First-principles data

| crystal | space group | theory | ΔH_mix relative to TiO₂ (I41/amd) and SnO₂ (I41/amd) [meV per atom] |
|---|---|---|---|
| Ti₃SnO₈ | #21 | r2SCAN+D3(BJ)-ATM | 21.93 |